Calculated properties

According to r²SCAN+rVV10, Pca2₁ ZrO2 with 6.25% Nd on cation sites, compensated by vacancies on 1.56% of O sites (zero stress, one Zr30Nd2O63 SQS supercell, coherent switching path through the t-phase) has a mean anion travel with respect to the cation sublattice of 0.519 Å and an effective anion charge averaged over the switching path of -1.97 e.

According to r²SCAN+rVV10, polar orthorhombic Hf0.5Zr0.5O2 (space group Pca2_1) with 12.5% of the cations replaced by Ga and 12.5% by Nb (stress-free cell, one SQS of composition Hf12Zr12Ga4Nb4O64, uniform +P to -P reversal, polar ↔ spacer layers) has a mean anion travel with respect to the cation sublattice of 0.447 Å and an effective anion charge averaged over the switching path of -1.95 e.

According to r²SCAN+rVV10, wurtzite AlN doped with 25% Lu on the cation sites (unstressed, one Al36Lu12N48 SQS, uniform polarity inversion across the flat-layer hexagonal state) has a mean anion travel with respect to the cation sublattice of 1.119 Å and an effective anion charge averaged over the switching path of -3.00 e.

According to r²SCAN+rVV10, Pca2₁ Hf0.5Zr0.5O2 with 3.12% Mg on cation sites, compensated by vacancies on 1.56% of O sites ((111) film, +1% biaxial strain, Zr16Hf15MgO63 SQS cell, homogeneous polarization switching with polar and spacer layers interchanged) has a mean anion travel with respect to the cation sublattice of 0.529 Å and an effective anion charge averaged over the switching path of -1.96 e.

At the r²SCAN+rVV10 level, wurtzite Al0.75Sc0.25N doped with 8.33% La on the cation sites (ε = +2% (biaxial), (0001) film, Al32Sc12La4N48 SQS supercell, collective wurtzite-to-wurtzite inversion via the layered-hexagonal geometry) shows a mean anion travel with respect to the cation sublattice of 0.987 Å and an effective anion charge averaged over the switching path of -3.05 e.

At the r²SCAN+rVV10 level, polar orthorhombic (Pca21) HfO2 with Fe on 6.25% of the cation sites and compensating vacancies on 1.56% of the O sites (stress-free, one quasi-random Hf30Fe2O63 cell, uniform polarization reversal with the polar and spacer layers swapping roles) shows a mean anion travel with respect to the cation sublattice of 0.542 Å and an effective anion charge averaged over the switching path of -1.94 e.

At the r²SCAN+rVV10 level, AlN (wurtzite), Ca content 8.33% and Ti content 8.33% of cation sites (unstressed, one Al40Ca4Ti4N48 SQS, uniform polarity inversion across the flat-layer hexagonal state) shows a mean anion travel with respect to the cation sublattice of 1.154 Å and an effective anion charge averaged over the switching path of -3.01 e.

At the r²SCAN+rVV10 level, polar orthorhombic Hf0.5Zr0.5O2 (space group Pca2₁) ((111) film, +2% biaxial strain, Hf16Zr16O64 SQS cell, homogeneous polarization switching via the tetragonal phase) shows a mean anion travel with respect to the cation sublattice of 0.530 Å and an effective anion charge averaged over the switching path of -1.95 e.

According to r²SCAN+rVV10, Sn-doped, O-deficient polar orthorhombic Pca2_1 Hf0.5Zr0.5O2 with Sn on 6.25% of cation sites and uncompensated vacancies on 3.12% of O sites (zero stress, one Hf15Zr15Sn2O62 SQS supercell, coherent switching path through the t-phase) (remark: the tetragonal structure is distorted) has a mean anion travel with respect to the cation sublattice of 0.469 Å and an effective anion charge averaged over the switching path of -2.03 e.

According to r²SCAN+rVV10, wurtzite GaN doped with 8.33% La on the cation sites (ε = -1% (biaxial), (0001) film, Ga44La4N48 SQS supercell, collective wurtzite-to-wurtzite inversion via the layered-hexagonal geometry) has a mean anion travel with respect to the cation sublattice of 1.312 Å and an effective anion charge averaged over the switching path of -2.94 e.

According to r²SCAN+rVV10, polar orthorhombic ZrO2 with Ce substituting for 6.25% of the cations ((111) film, +2% biaxial strain, Zr30Ce2O64 SQS cell, homogeneous polarization switching with polar and spacer layers interchanged) has a mean anion travel with respect to the cation sublattice of 0.509 Å and an effective anion charge averaged over the switching path of -1.95 e.

According to r²SCAN+rVV10, polar orthorhombic (Pca21) ZrO2 ((001) film at +2% biaxial strain, uniform polarization reversal with the polar and spacer layers swapping roles) has a mean anion travel with respect to the cation sublattice of 0.526 Å and an effective anion charge averaged over the switching path of -1.88 e.